First-principles data

crystal; symmetry; theory; bulk modulus K [GPa]
Mg3AsCl3; Pm-3m; PET-OMAD-S (machine-learned potential); 55
Cu2Ga2O5; R3m; SevenNet-l3i5 (machine-learned potential); 166